HSE06+D3 predicts that Bi4As2Se3 (space group P-3m1) (ε = -3% along [1-100], all other strain components zero) has a calculated band gap of 0.68 eV.
PET-OMat-S (machine-learned potential) gives Ta3Mn3Ir3Al2Tl (space group Imm2) a volume of 14.9 Å³ per atom.